{"formula": "Ga4N3P", "sg": "R3m", "case": "at 6 GPa", "xc": "DFT (PBEsol)", "density of states N(E) averaged over approximately E_F ± 0.2 eV [states/eV per atom]": 0.082}
{"formula": "Sc4Li3Zn", "sg": "P4/mmm", "xc": "optB88-vdW", "density of states N(E) averaged over approximately E_F ± 0.2 eV [states/eV per atom]": 1.342}
{"formula": "Sc4As2SbSe", "sg": "P2/m", "case": "+3.6% biaxial strain parallel to (001)", "xc": "DFT (PBEsol)", "density of states N(E) averaged over approximately E_F ± 0.2 eV [states/eV per atom]": 0.314, "strain energy [meV/atom]": 23.10, "⟨σ_∥⟩ (tension positive) [GPa]": 4.804}
{"formula": "VCo3", "sg": "Pm-3m", "case": "+1.6% biaxial strain parallel to (001)", "xc": "r2SCAN meta-GGA", "density of states N(E) averaged over approximately E_F ± 0.2 eV [states/eV per atom]": 0.696, "mean carrier speed at the Fermi energy [10⁵ m/s]": 2.973, "strain energy [meV/atom]": 7.225, "⟨σ_∥⟩ (tension positive) [GPa]": 6.674}